Q: What does PBE give for Sc3In2GaN6 (space group C2/m)?
A: The electron effective mass is 0.24 m_e.

Task: estimate the PBE+D3(BJ) result for Ga4Te2SeS (space group P3m1).
Answer: electron effective mass 0.14 m_e

Q: What does rev-vdW-DF2 give for h-BN (space group P6_3/mmc, no. 194) (shear strain of +1.8% between the [1-100] and [11-20] directions)?
A: The electron effective mass is 0.53 m_e.

Q: What does PBE give for Pb4SSe2Te (space group C2/m) (remark: doubtful)?
A: The electron effective mass is 0.12 m_e.

Q: What does PBE give for CdZnAl4O8 (space group F-43m, no. 216) ([110] axis strained by +4.5%, remaining dimensions unchanged)?
A: The electron effective mass is 0.29 m_e.

Q: What does vdW-DF2 give for KBeN (space group Cmce, no. 64)?
A: The electron effective mass is 0.42 m_e.

Q: What does PW91 give for SnSi5C6 (space group P3m1, no. 156) (at 3 GPa)?
A: The electron effective mass is 0.42 m_e.

Task: estimate the r2SCAN result for MgZn3SSe3 (space group Pm, no. 6) (+2% equibiaxial strain in (001)).
Answer: electron effective mass 0.16 m_e

Q: What does PBEsol give for an atomically thin sheet of TiPt2S2Se4?
A: The electron effective mass is 0.81 m_e.

Task: estimate the r2SCAN+rVV10 result for SnHfO3 (space group R-3, no. 148) (-1.5% equibiaxial strain in (0001)).
Answer: electron effective mass 0.98 m_e

Q: What does mBJ give for jadeite (NaAlSi2O6) (space group C2/c, no. 15) (+1.5% biaxial strain in (001), no Poisson relaxation)?
A: The electron effective mass is 0.49 m_e.

Q: What does GLLB-SC give for Mg2ZnO3 (space group P-3m1, no. 164) ([1-100] axis strained uniaxially by -0.8%)?
A: The electron effective mass is 0.39 m_e.